First-principles data

## beryllium-doped InAlP2 (P-4m2) containing 3.4×10²⁰ cm⁻³ of substitutional Be_Al (3.12% of that sublattice), ordered alloy, periodic array of neutral dopants, at the undoped r2SCAN lattice, no spin-orbit coupling
r²SCAN results
remark: not checked against measurements
depth of E_F below the valence-band edge for rigid undoped-host bands with the same hole count: 0.151 eV
density of states at E_F with the host bands unperturbed and E_F shifted to give the same hole concentration: 4.2e+21 per eV per cm³

## SiGe (F-43m) at a substitutional Cd doping level of 7.3×10²⁰ cm⁻³ (Ge-site dopant fraction x = 3.12%), ordered alloy, periodic array of neutral dopants, at the undoped r2SCAN lattice, no spin-orbit coupling
r²SCAN results
remark: not checked against measurements
depth of E_F below the valence-band edge for rigid undoped-host bands with the same hole count: 0.451 eV
density of states at E_F with the host bands unperturbed and E_F shifted to give the same hole concentration: 5.5e+21 per eV per cm³

## GaP (F-43m) at a substitutional Si doping level of 3.9×10²⁰ cm⁻³ (P-site dopant fraction x = 1.56%), periodic array of neutral dopants, at the undoped r2SCAN lattice, no spin-orbit coupling
TASK on r2SCAN geometries results
remark: not checked against measurements
E_VBM − E_F of the pure host at equal hole concentration with a homogeneous compensating background charge: 0.145 eV

## Zn-doped AlSb (F-43m, 6.25% of Al sites substituted, 1.1×10²¹ cm⁻³), periodic array of neutral dopants, at the undoped r2SCAN+rVV10 lattice, no spin-orbit coupling
LAK on r2SCAN geometries results
remark: not checked against measurements
E_VBM − E_F of the pure host at equal hole concentration with a homogeneous compensating background charge: 0.280 eV

## GaP (F-43m) with C on 6.25% of the P sites (1.5×10²¹ cm⁻³), periodic array of neutral dopants, at the undoped r2SCAN lattice, no spin-orbit coupling
HSE06 on r2SCAN geometries results
remark: not checked against measurements
E_VBM − E_F of the pure host at equal hole concentration with a homogeneous compensating background charge: 0.346 eV

## Ge (Fd-3m) substitutionally doped with 1.4×10²¹ cm⁻³ Zn (3.12 at.%), periodic array of neutral dopants, at the undoped r2SCAN lattice, no spin-orbit coupling, conduction band edge taken at L
TASK on r2SCAN geometries results
remark: not checked against measurements
depth of E_F below the valence-band edge for rigid undoped-host bands with the same hole count: 0.796 eV
density of states at E_F with the host bands unperturbed and E_F shifted to give the same hole concentration: 6.4e+21 per eV per cm³

## InSb (F-43m) at a substitutional C doping level of 9.0×10²⁰ cm⁻³ (Sb-site dopant fraction x = 6.25%), periodic array of neutral dopants, at the undoped r2SCAN+rVV10 lattice, no spin-orbit coupling
r²SCAN results
remark: not checked against measurements
E_VBM − E_F of the pure host at equal hole concentration with a homogeneous compensating background charge: 0.305 eV

## InSb (F-43m) at a substitutional Mg doping level of 2.3×10²⁰ cm⁻³ (In-site dopant fraction x = 1.56%), periodic array of neutral dopants, at the undoped r2SCAN+rVV10 lattice, no spin-orbit coupling
LAK on r2SCAN geometries results
remark: not checked against measurements
Fermi level position below the valence band maximum: 0.123 eV
energy difference between the conduction band edge and the Fermi level (E_c − E_F): 0.493 eV

## Ge-doped AlSb (F-43m, 6.25% of Sb sites substituted, 1.1×10²¹ cm⁻³), periodic array of neutral dopants, at the undoped r2SCAN+rVV10 lattice, no spin-orbit coupling
r²SCAN results
remark: not checked against measurements
Fermi level position below the valence band maximum: 0.263 eV
energy difference between the conduction band edge and the Fermi level (E_c − E_F): 1.687 eV

## zinc-doped germanium (Fd-3m) with a substitutional dopant concentration of 6.8×10²⁰ cm⁻³ (1.56 at.%), periodic array of neutral dopants, at the undoped r2SCAN lattice, no spin-orbit coupling, conduction band edge taken at L
HSE06 on r2SCAN geometries results
remark: not checked against measurements
E_VBM − E_F of the pure host at equal hole concentration with a homogeneous compensating background charge: 0.495 eV